formula  case  functional  remark  shortest H–Si distance among the neighbors of H and of its initial site [Å]  interatomic distance from H to its 2nd nearest Si among the neighbours of H and of its original site [Å]  hydrogen–carbon separation (2 closest C atoms neighbouring H or its initial position) [Å]  interatomic distance between H and the 3rd through 4th nearest of the silicon atoms neighboring it or its unrelaxed position [Å]
4H-silicon carbide  hydrogen on the carbon site (H_{C}), 4H, C k site, +1 charge state, off-center H  HSE06 hybrid DFT  from a small supercell, whose images affect the defect strongly  1.57  1.72  2.47  2.64